DFT results

According to transition-state theory on ωB97M-V//PBE0-D3(BJ), the gas-phase reaction Rh(iPr-amd)(CO)2 + H2 → RhH(CO)2 + HiPr-amd (iPr-amd: N,N'-diisopropylacetamidinato) (remark: not checked against measurements; the saddle lies below the separated products; unsure, as CCSD(T) disagrees; oxidative addition wasn't searched) has a log10 of the pseudo-first-order rate constant in s⁻¹ at 100 Pa of co-reactant and 400 °C of -2.8.

At the transition-state theory on ωB97M-V//PBE0-D3(BJ) level, the gas-phase reaction Fe(iPr-amd)2 + NH3 → Fe(NH2)(iPr-amd) + HiPr-amd (iPr-amd: N,N'-diisopropylacetamidinato) (remark: not checked against measurements; the saddle lies below the separated products; the reactants first form a complex; the barrier from the reactants' complex may be much higher) shows a log10 of the pseudo-first-order rate constant in s⁻¹ at 100 Pa of co-reactant and 200 °C of 1.2, a log10 of the pseudo-first-order rate constant in s⁻¹ at 100 Pa of co-reactant and 300 °C of 2.9 and a log10 of the pseudo-first-order rate constant in s⁻¹ at 100 Pa of co-reactant and 400 °C of 2.8.

At the transition-state theory on ωB97M-V//PBE0-D3(BJ) level, the gas-phase reaction InMe3 + HF → InMe2F + CH4 (remark: not checked against measurements; the barrier from the reactants' complex may be much higher) shows a log10 of the pseudo-first-order rate constant in s⁻¹ at 100 Pa of co-reactant and 200 °C of 2.7, a log10 of the pseudo-first-order rate constant in s⁻¹ at 100 Pa of co-reactant and 300 °C of 2.8 and a log10 of the pseudo-first-order rate constant in s⁻¹ at 100 Pa of co-reactant and 400 °C of 2.8.